Computed values

Hg₂CdSeTe₂ (Cm, no. 8), neutral Cd self-interstitial, supercell size: 36 atoms, reference: pure elements by r2SCAN (remark: doubtful) => ΔE_f 1.30 eV
CaAuAl (Pnma), neutral Au interstitial, 24-atom cell, from the pure elements by r2SCAN => ΔE_f 1.21 eV
La₄SbP₂Se (P2/m, no. 10), neutral Se-on-P antisite defect (site 1 of 2), supercell size: 32 atoms, reference: pure elements by PBEsol => ΔE_f -1.05 eV
Fe12B5Si (Immm), neutral Si-on-Fe antisite (14-fold site), 36-atom cell, from the pure elements by OFR2 (remark: doubtful: it includes the strain energy of another functional's geometry) => ΔE_f 1.15 eV
Zn₄CdSeTe₄ (Cm, no. 8), neutral vacant Te site (site 4 of 4), supercell size: 30 atoms, reference: pure elements by HSE06 => ΔE_f 3.29 eV
SnGe3Si6 (I-4m2), neutral H interstitial, 30-atom cell, from the pure elements by PBEsol => ΔE_f 1.34 eV
VTi₇C₂N₆ (P1, no. 1), neutral vacant Ti site (site 6 of 7), supercell size: 32 atoms, reference: pure elements by SOGGA (remark: doubtful: it includes the strain energy of another functional's geometry) => ΔE_f 5.84 eV
Hf6RuGa2 (P-62m), neutral Hf vacancy (14-fold site), 27-atom cell, from the pure elements by PBEsol => ΔE_f 2.79 eV
CaGa2O4 (Fd-3m), neutral Ca vacancy, 28-atom cell, from the pure elements by r2SCAN => ΔE_f 9.13 eV
Al₃GaPAs₃ (Pmm2, no. 25), neutral P-on-Ga antisite defect, supercell size: 32 atoms, reference: pure elements by PBEsol => ΔE_f 2.40 eV
Na2AgSbCl6 (R3), neutral Na vacancy (site 1 of 2), 40-atom cell, from the pure elements by mBEEF (remark: doubtful: it includes the strain energy of another functional's geometry) => ΔE_f 4.00 eV
ZnCu₂RuSc₄ (R3̄m, no. 166), neutral vacant Sc site (next to 4 Cu, 3 Ru, 6 Sc and 1 Zn), supercell size: 32 atoms, reference: pure elements by HSE06 (remark: doubtful: it includes the strain energy of another functional's geometry) => ΔE_f 3.11 eV